First-principles data

| formula | space group | system | method | result |
|---|---|---|---|---|
| ordered In0.125Al0.875N | Cm | substitutional vanadium on the Al site, an ordered alloy, on the 4b site with 4 N neighbours at a mean 1.90 Å | r²SCAN | nearest-neighbor V-N distance (charge state +2) 1.81 Å; displacement of V from the lattice site in charge state +2 0.02 Å; nearest-neighbor V-N distance (charge state +1) 1.89 Å; displacement of V from the lattice site in charge state +1 0.04 Å; nearest-neighbor V-N distance (charge state 0) 1.98 Å; displacement of V from the lattice site in charge state 0 0.06 Å |
| Al3 N4 Y1 | Cm | substitutional vanadium on the Y site, an ordered alloy | r²SCAN | nearest-neighbor V-N distance (charge state 0) 1.95 Å; displacement of V from the lattice site in charge state 0 0.05 Å |